Calculated properties

compound & symmetry & case & method & remark & result \\
\hline
clean Nb(110) surface after uptake of 1.1 F atoms/nm² & - & 0.92 nm² slab cell & r2SCAN+rVV10 & from a provisional projection & back-bond strength as mean ICOHP before modification, Nb–Nb bonds that stay intact at surface Nb bonding to 1 added F -2.13 eV; average back-bond ICOHP to Nb after surface modification (unbroken bonds, surface Nb with 1 added F) -1.97 eV \\
amorphous oxide with a metal composition of In:Ga:Zn = 10:1:1 & - & O atom (bonded to 2 In and 1 Ga; 3.17 Å from the defect) at interstitial H (charge -1; as a hydroxyl; nearest metals In at 2.4 Å, In at 2.7 Å, In at 2.8 Å, Ga at 2.9 Å and In at 3.4 Å) & LAK on r2SCAN geometries & such values missed their lab check; a learned potential made the glass; the structure isn't a minimum in HSE06; it may ionize in a larger cell; metals trap two of the electrons, and in HSE06 such forms are almost never as stable as charge +1; includes a lasting rearrangement of the glass & C_Q(¹⁷O) 4.66 MHz \\
MeOH adsorbed on TiN(111), with a full layer of F in the places of the next N & - & associative (non-dissociative) adsorption at 1.08 nm⁻² & r2SCAN+rVV10 & an idealized termination & net Bader charge of the adsorbate 0.02 e; ΔΦ -0.38 eV \\
GaP & - & niobium substituting for gallium, charge +2, atom: Ga with 4 P at 2.35 to 2.43 Å, 3.9 Å from the defect & HSE06 ΔSCF on r2SCAN geometries & such values missed their lab check, which had only other elements; one k-point can split like atoms by about 0.3 eV & Ga 2p core-level shift (CLS) referenced to the ideal bulk crystal 0.64 eV \\
cyclo[CH(SiH)CHCHCHCH](ads) → C5H5(ads) + SiH(ads) over Co/Si-terminated CoSi₂ (110) & - & - & optB88-vdW//rev-vdW-DF2 & not checked against measurements & ΔrE for separately adsorbed species -0.36 eV \\
amorphous indium gallium oxide with an atomic In:Ga ratio of 1:1 & - & O atom (bonded to 2 In and 1 Ga; 3.92 Å from the defect) at interstitial H (charge +1; as a hydroxyl; nearest metals In at 2.5 Å, Ga at 2.7 Å, In at 2.7 Å, In at 2.8 Å and Ga at 2.9 Å) & HSE06 on r2SCAN geometries & such values missed their lab check; a learned potential made the glass & C_Q(¹⁷O) 5.30 MHz \\
amorphous Si3N4 with 4.3 NH2 and 4.3 NH per nm² & - & band of the bend of NH bonded to two Si (mixed with the rock of CH3 bonded to N; antisymmetric Si-N stretch of NH bonded to two Si; one mode per cell) at the reacting site after the step N-H* + Hf(NMe2)4 → N-Hf(NMe2)3* + HNMe2, 1.2 nm² cell & DFT (PBEsol) & not checked against measurements; one small patch, and a learned potential made the glass; the product may have lower forms; rough, from few k-points & absolute IR intensity A per cell (E ∥ surface, both directions summed) 42 km/mol \\
gaseous TiEt3 & - & name: triethyltitanium & ωB97M-V//ωB97X-D3(BJ) & not checked against measurements; a ground state's spin is unsure & EA (adiabatic, to the rearranged anion) 0.47 eV \\
amorphous HfO₂ slab bearing 6.7 OH per square nanometer of surface & - & band of the O-H stretch of weakly hydrogen-bonded OH bonded to two Hf (the higher in wavenumber of 2 such; 2 modes per cell) at the reacting site after the step O-H* + HfCl4 → O-HfCl3* + HCl, 1.2 nm² per periodic cell & r2SCAN+rVV10 & such values missed their lab check in r2SCAN+rVV10; one small patch, and a learned potential made the glass; the product may have lower forms & harmonic wave number of the lowest-energy mode in the band 3732 1/cm; position of the band's highest-lying mode in the harmonic approximation 3747 1/cm; harmonic infrared absorption frequency for surface-normal polarisation 3746 1/cm; harmonic IR band position for light polarized parallel to the surface 3736 1/cm \\
aqueous Si-O scission with H₃PO₄ as the etching species (Si(OH)₃-OSi(OH)₃ cluster for SiO₂) & - & no explicit water beyond the model, etchant concentration 1 mol·L⁻¹, associative mechanism & ωB97M-V/C-PCM//B3LYP-D4 & this method missed its lab check & reactant-complex free energy at 25 °C, referenced to the free reactants -10.3 kJ/mol; relative Gibbs energy of TS1 (Si-O bond forming and H transfer, 25 °C, separated reactants taken as zero) 68.0 kJ/mol; ΔG(separated reactants → intermediate adduct) at 25 °C 64.5 kJ/mol; relative free energy of the product complex (PC) at 25 °C, with the sum of the isolated reactants set to zero 24.6 kJ/mol \\
amorphous oxide with a metal composition of In:Ga:Zn = 2:1:3 & - & Zn atom (bonded to 4 O at 1.89 to 2.04 Å), undefected host, quenched structure no. 3 & DFT (r2SCAN) & such values missed their lab check; a learned potential made the glass & electric quadrupole interaction constant C_Q(⁶⁷Zn) 20.6 MHz; quadrupolar asymmetry 0.75 \\
the reaction AlCpCl2* → AlCl2* + (Cp)* on Al/Cu-terminated η2-CuAl(001) (axes b < c < a) & - & - & RPBE//rev-vdW-DF2 & - & activation barrier relative to the adsorbed reactant 0.82 eV; transition-state level on the energy profile, with the gas-phase reactant as zero -0.16 eV \\
solid LaCl₃ & P63/m & etch reaction LaCl3(s) + 3 HBr(g) → LaBr3(g) + 3 HCl(g) & RPBE//r2SCAN+rVV10 & only r2SCAN+rVV10 has a lab check's verdict & ΔE_rxn per atom removed (overall reaction) 1.37 eV \\
ZnO (P63mc) at a doping level of 1.2×10²¹ cm⁻³ (2.78% substitution of Zn by P) & - & neutral dopant array, unrelaxed cell (undoped r2SCAN lattice), site symmetry m, SOC off & DFT (r2SCAN) & the same calculation in HSE06 missed its lab check; another form is close in energy, and other methods may prefer it & Moss–Burstein shift from rigid-band filling of the pure host to the same electron concentration 1.353 eV; rigid-band conductivity effective mass of the pure host at the same free-electron density 0.470 m0; unscreened plasma energy of the undoped host in the rigid-band approximation at the same electron concentration 1.86 eV \\
amorphous In-Ga-Zn oxide (In:Ga:Zn = 1:3:2) & - & Ga atom (neighbours O at 1.81, 1.85, 1.87 and 1.88 Å; nearest metal Ga at 2.79 Å; 3.96 Å from the defect) at an O vacancy (charge +2; the missing O was bonded to 1 In and 2 Ga; nearest metals In at 2.2 Å, Ga at 2.4 Å, Ga at 2.8 Å, Ga at 2.9 Å and Zn at 3.0 Å) & HSE06 on r2SCAN geometries & such values missed their lab check; a learned potential made the glass & ⁷¹Ga QCC (C_Q) -23.7 MHz; quadrupolar asymmetry 0.26 \\
Ge & - & phosphorus–bismuth defect pair (P_Ge–Bi_Ge), most stable configuration of each charge state & DFT (r2SCAN) & the pair may not be bound & isotropic elastic dipole in charge state +2 with the Fermi level at the VBM (positive for lattice expansion) 7.5 eV \\